First-principles data

HfS2 in No. 227 by r2SCAN -> zero-frequency permittivity ε(0) used in polaron modelling 34.4
AgInTe in Pnma by r2SCAN -> magnetic moment per atom 0.0 μB per atom
Hf2Zr2Nb3H in No. 119 by r2SCAN -> calculated density 9.12 g/cm³, cohesive energy of the solid 5.75 eV atom⁻¹, total DOS at the Fermi energy 1.351 per eV per atom
SiH in No. 62 by r2SCAN+D4 -> formation energy per atom 0.0 eV atom⁻¹